Simulation summary

Task: estimate the rev-vdW-DF2 result for the band of the Si-O stretch of O bonded to Hf and Si (mixed with the Hf-O stretch of O bonded to Hf and Si; motion of the slab's own bonds; one mode per cell) at the reacting site after the step O-HfCl3* + H2S → O-HfCl2(SH)* + HCl (earlier: HfCl4 binds at O-H and loses Cl as HCl) on α-cristobalite SiO2(101) surface with 4.9 single silanol groups per nm² (computational cell 1.6 nm² in area) (remark: not checked against measurements; the product may have lower forms).
Answer: I_IR per cell (E ⊥ surface) 300 km/mol

Q: What does r2SCAN+rVV10 give for the band of the antisymmetric C-H stretch of CH3 bonded to C (2 modes per cell) at the reacting site after the step N-H* + Si(nPr)Cl3 → N-Si(nPr)Cl2* + HCl on β-Si3N4(0001) with 6.0 NH2 and 6.0 NH per nm² (1.5 nm² cell) (remark: not checked against measurements; the product may have lower forms)?
A: The I_IR per cell (E ⊥ surface) is 28 km/mol.

Task: estimate the PBEsol result for the band of the scissor of SiH2 bonded to C and Si (one mode per cell) at the reacting site after the step SiH3CH3(g) → SiH2CH3* + H* (at an adatom and the nearest rest atom (bare Si and bare Si)) on clean Si(111)-2×2 with adatoms (1.5 nm² cell) (remark: not checked against measurements; the product may have lower forms; rough, from few k-points).
Answer: infrared intensity per cell, sum of the two in-plane polarizations 80 km/mol

Q: What does rev-vdW-DF2 give for the band of the rock of CH3 bonded to Ru and Si (mixed with the rock of CH3 bonded to Si; the highest in wavenumber of 3 such; one mode per cell) at the reacting site before the step Cl* + SiMe3* → SiMe3Cl (earlier: SiMe3Cl dissociates at its bond to Cl) on clean (0001) surface of ruthenium (computational cell 1.0 nm² in area) (remark: not checked against measurements)?
A: The I_IR per cell (E ⊥ surface) is 33 km/mol.

Q: What does PBEsol give for the band of the Hf-Cl stretch of Cl bonded to Hf (one mode per cell) at the reacting site after the step O-H* + O-HfCl3* → (O)2HfCl2* + HCl (earlier: HfCl4 binds at O-H and loses Cl as HCl) on hydroxylated monoclinic HfO2(-111) slab carrying 2.3 bridging and 2.3 terminal OH groups per square nanometer (computational cell 1.3 nm² in area) (remark: not checked against measurements; the product may have lower forms)?
A: The I_IR per cell (E ⊥ surface) is 12 km/mol.

Task: estimate the rev-vdW-DF2 result for the band of the O-H stretch of OH bonded to two Al (the higher in wavenumber of 2 such; 3 modes per cell) at the reacting site before the step O-H* + MoCl5 → O-MoCl4* + HCl on hydroxylated α-Al2O3(0001) (15.3 bridging OH/nm²) (computational cell 1.4 nm² in area) (remark: not checked against measurements).
Answer: I_IR per cell (E ⊥ surface) 30 km/mol

Q: What does r2SCAN+rVV10 give for the band of the bend of OH bonded to Ga (the lower in wavenumber of 2 such; one mode per cell) on amorphous InGaZnO4 with 6.9 OH/nm² (computational cell 1.2 nm² in area) (remark: not checked against measurements; one small patch, and a learned potential made the glass)?
A: The I_IR per cell (E ⊥ surface) is 33 km/mol.

Task: estimate the rev-vdW-DF2 result for the band of the bend of SiH bonded to three C (mixed with the motion of the slab's own bonds; skeletal bend at C bonded to four Si; the 2nd highest in wavenumber of 3 such; 8 modes per cell) at the reacting site after the step SiH4(g) → SiH3* + H* (at two bonded surface atoms (bare Si and bare C)) on otherwise H-passivated (11-20) surface of 4H-SiC (computational cell 1.1 nm² in area) (remark: not checked against measurements; the product may have lower forms; less sure, as it couples to atoms that were held).
Answer: I_IR per cell (E ⊥ surface) 20 km/mol